First-principles data

Q: What does DFT-PBE give for the (010) facet of sinoite (disilicon dinitride oxide) (slab thickness = 8.3 Å)?
A: The average nearest-neighbor distance is 1.654 angstrom, the z_max − z_min of the slab's atomic positions is 7.002 angstrom and the shortest nearest-neighbor distance is 1.613 angstrom.

Q: What does DFT (LDA) give for monoclinic WMoC2S2 (Cm)?
A: The enthalpy of formation is 0.31 eV atom⁻¹.